r2SCAN+rVV10, against HSE06's band edges predicts that an interstitial hydrogen atom in orthorhombic TbTeI (space group No. 59) (remark: 4f levels left out) has an ionization energy of the deepest defect level, measured from the nearer band edge of 0.87 eV, a donor level below the CBM of 1.12 eV, an acceptor energy level E_A measured from the top of the valence band of 0.87 eV and a formation energy of H_i⁺ at the VBM of 0.95 eV.

r2SCAN+rVV10, against HSE06's band edges gives an interstitial rhodium atom in trigonal tungsten hexaazide (space group No. 147) an ionization energy of the deepest defect level, measured from the nearer band edge of 0.78 eV.